Computed values

Ba<sub>3</sub>LaIn<sub>4</sub> (P4/mmm, No. 123) by HSEsol → mean atomic volume 35 Å³ per atom
HfSn<sub>3</sub>S<sub>5</sub>Se<sub>3</sub> (Pm, No. 6) by PET-MAD-S 1.6+D3(BJ) (machine-learned potential) → mean atomic volume 24 Å³ per atom